Calculated properties

According to r2SCAN, La8Pd5Pt in I-4 has a bulk resistivity times mean free path along the axis where the product is largest of 34.0 ×10⁻¹⁶ Ω m². According to HSE06, Ba<sub>3</sub>Nb<sub>2</sub>O<sub>7</sub> (barium niobium oxide) in I4/mmm has a computed band gap E<sub>g</sub> of 0.0 eV.